First-principles data

## GaN, defect pair of F incorporated on the N sublattice and Mn incorporated on the Ga sublattice, most stable configuration of each charge state
HSE06 results
remark: not checked against measurements
(+/-) defect level above the top of the valence band: 3.03 eV
pressure coefficient of the energy separation from the VBM up to the (+1/-1) level: 0 meV/GPa
pressure coefficient of E_C − ε(+1/-1): 38 meV/GPa

## a-InZnO (In:Zn = 1:3), O atom (bonded to 2 In and 1 Zn; 2.69 Å from the defect) at an O vacancy (charge 0; the missing O was bonded to 3 In and 1 Zn; nearest metals In at 1.8 Å, In at 2.0 Å, Zn at 2.5 Å, In at 2.7 Å and In at 3.5 Å)
r2SCAN results
remark: not checked against measurements; a learned potential made the glass; it may ionize in a larger cell; with the core hole its sign may differ
initial-state ΔBE(O 1s) vs. the O mean in the defect-free film: -0.32 eV
O 1s binding energy shift without final-state effects, relative to the same atom in the absence of the defect: 0.14 eV

## hydroxylated hexagonal La2O3(0001), with 10.0 OH per nm², band of the bend of OH bonded to three La (mixed with the bend of OH bonded to Hf and two La; the 2nd highest in wavenumber of 4 such; 2 modes per cell) at the reacting site before the step O-H* + O-HfCl3* → (O)2HfCl2* + HCl (earlier: HfCl4 binds at O-H and loses Cl as HCl), 1.2 nm² cell
r2SCAN+rVV10 results
remark: such values missed their lab check in r2SCAN+rVV10; one of several forms of this termination
harmonic wave number of the lowest-energy mode in the band: 615 cm⁻¹
highest harmonic normal-mode frequency within the band: 630 cm⁻¹

## dissociation of adsorbed SiH2I2 into adsorbed SiHI2 and H on the Ta-covered, Si-terminated TaSi2(10-12) surface (17.7 Ta nm⁻²), surface cell area 1.53 nm²
RPBE//rev-vdW-DF2 results
remark: the layer has a lower arrangement that the search missed; the surface itself rearranges; only an estimate, as no saddle converged; a reactant or product has no intact minimum
transition-state energy relative to the gas-phase reactant: -0.08 eV

## reaction Pt(CH3)3Cp(g) + 2 CH3CH2OH(g) → Pt(s) + CpH(g) + 2 CH3CHO(g) + 3 CH4(g)
ωB97M(2) with measured sublimation enthalpies results
remark: the same calculation in ωB97M-V missed its lab check
reaction enthalpy at 298 K: -1.72 eV

## substitutional F at the O site in a-InGaZnO with In:Ga:Zn = 1:4:1, averaged over sites, E_F = CBM, ½F2 and ½O2 references
DD-PBE0 results
remark: a learned potential made the glass; not checked against measurements
formation energy in charge state +1: 0.02 eV

## amorphous InGaZnO4 of low density (4.75 g/cm³), In atom (bonded to 5 O; to 4 O without the defect; 2.73 Å from the defect) at interstitial H (charge +1; as a hydroxyl; nearest metals Ga at 2.4 Å, Zn at 2.6 Å, In at 2.7 Å, Ga at 3.2 Å and Zn at 3.3 Å)
LAK on r2SCAN geometries results
remark: such values missed their lab check, which had only other elements; a learned potential made the glass; includes a lasting rearrangement of the glass
¹¹⁵In nuclear quadrupole coupling constant (C_Q): -312 MHz

## HfSiO4 with an amorphous structure, reaction Si-O + CH3OH → Si-OCH3 + H-O of one molecule with one Si-O bond, at one 1.59 Å bond picked for a low product, with the attacked Si bonded to 4 O, and the leaving O to 1 Si and 1 Hf at an angle of 103° to the bond, with the molecule beside it, before it reacts
r2SCAN+rVV10 results
remark: a learned potential made the glass; other bonds change too
distance between the attacked Si and the leaving O: 1.59 angstrom
distance from the molecule-derived O to the attacked Si site: 3.45 angstrom
internuclear distance r from the transferred H to the O of the attacking molecule: 0.98 angstrom
O···H distance (leaving atom to transferred atom): 3.14 angstrom

## rutile TiO2 [#136], Hg incorporated on the Ti sublattice, M_tot = 1 μ_B at q = -1, M_tot = 0 μ_B at q = -2
HISS results
remark: one charge is never the lowest (negative U); depends on the cell's size; the host also self-traps holes; such values missed their lab check
vertical emission energy for radiative hole capture at charge state -2: 0.16 eV
vertical optical transition energy for hole ionization at q = -1: 2.23 eV

## gaseous Co(OAc)3, name: tris(acetato)cobalt
G0W0@ωB97X-D3(BJ)//ωB97X-D3(BJ) results
remark: not checked against measurements
vertical ionization energy from occupied level 13 (counted from the HOMO, degenerate levels as one): 16.2 eV
vertical ionization energy from occupied level 14 (counted from the HOMO, degenerate levels as one): 16.6 eV
vertical ionization energy from occupied level 15 (counted from the HOMO, degenerate levels as one): 16.8 eV
vertical ionization energy from occupied level 16 (counted from the HOMO, degenerate levels as one): 18.4 eV
vertical ionization energy from occupied level 17 (counted from the HOMO, degenerate levels as one): 18.8 eV
vertical ionization energy from occupied level 18 (counted from the HOMO, degenerate levels as one): 24.5 eV

## clean GaAs(110) surface under +3.0% in-plane strain, neutral Sb atom on As's site, 1.44 nm² surface cell
r2SCAN+rVV10 results
remark: this method missed its lab check
surface segregation energy from the 6th atomic layer, negative if favorable: -0.28 eV
segregation energy from the sixth atomic layer to the second atomic layer, negative if favourable: -0.03 eV
segregation energy from the sixth atomic layer to the third atomic layer, negative if favourable: -0.05 eV
E(layer 4) − E(layer 6): -0.02 eV

## pristine (-111) facet of m-HfO2, C atom (bonded to 3 H and N; C-N 1.45 Å; one of 9 alike) of intact adsorbed Ta(NMe2)5, surface concentration Γ = 0.76 nm⁻²
PBEsol ΔSCF on r2SCAN+rVV10 geometries results
remark: its lab check passed, but had no case like this; partly dissociated, with a bond stretched by over 18%
BE(C 1s) relative to E_vac of the surface prior to adsorption (single-line experimental calibration): 290.78 eV

## a-GaZnO (Ga:Zn = 1:5), H atom (neighbours Zn at 1.66 Å (which has 3 O), Zn at 1.68 Å (4 O); nearest O at 2.61 and 2.78 Å) at interstitial H (charge -1; as H on metal; nearest metals Zn at 1.7 Å, Zn at 1.7 Å, Ga at 2.9 Å, Zn at 3.2 Å and Zn at 3.2 Å)
HSE06 on r2SCAN geometries results
remark: such values missed their lab check, which had only other elements; a learned potential made the glass; usually not the lowest form at this charge
²H NMR quadrupolar coupling parameter C_Q: -0.043 MHz
EFG asymmetry parameter η: 0.74

## amorphous 2:3:1 indium-gallium-zinc oxide, In atom (bonded to 5 O and 1 H; to 6 O without the defect; 2.25 Å from the defect) at an O vacancy holding one H (charge +1; as H on metal; the missing O was bonded to 1 In and 2 Ga; nearest metals Ga at 1.8 Å, In at 2.2 Å, Ga at 2.5 Å, Ga at 3.4 Å and Ga at 3.8 Å)
r2SCAN results
remark: such values missed their lab check, which had only other elements; a learned potential made the glass
¹¹⁵In nuclear quadrupole coupling constant (C_Q): 142 MHz
EFG asymmetry parameter η: 0.72

## a-InZnO (In:Zn = 1:1), In atom (neighbours O at 2.07, 2.07, 2.22 and 2.33 Å; H at 1.89 Å; nearest metal Zn at 3.08 Å; 1.89 Å from the defect) at an O vacancy holding two H (charge 0; as two H on metals; the missing O was bonded to 2 In and 2 Zn; nearest metals Zn at 2.0 Å, In at 2.1 Å, Zn at 2.5 Å, In at 2.7 Å and In at 3.4 Å)
r2SCAN ΔSCF results
remark: not checked against measurements; a learned potential made the glass; the structure isn't a minimum in HSE06
In 3d BE shift vs. mean In BE of the defect-free film: 0.06 eV

## cubic BN (F-43m) with C on 3.12% of the N sites (2.7×10²¹ cm⁻³), periodic array of neutral dopants, at the undoped r2SCAN lattice, site symmetry -43m, no spin-orbit coupling
LAK on r2SCAN geometries results
remark: not checked against measurements; another form is close in energy, and other methods may prefer it
Fermi level depth below the valence band maximum (undoped host, rigid-band approximation, same hole concentration): 0.327 eV
rigid-band density of states at the Fermi level of the undoped host at the same hole concentration: 1.2e+22 per eV per cm³